Simulation summary

| compound | symmetry | theory | Sc–neighbour distance averaged over the 6 closest atoms [Å] |
|---|---|---|---|
| thortveitite (Sc2Si2O7) | C2/m | PBEsol | 2.117 |
| ScCl2Br | C2/m | r2SCAN+D3(BJ) | 2.543 |